- interstitial H near the a-Y2O3/a-SiO2 interface, d = 3.7 Å from interface 1 into a-Y2O3, bonding: 1 O (q = +1), 3 Y (q = -1): HISS (remark: one site in one model; includes a wider rearrangement of the stack; its depth differs with its charge; the same calculation in HSE06 missed its lab check) +1/-1 CTL referenced to the VBM of amorphous Y2O3 3.52 eV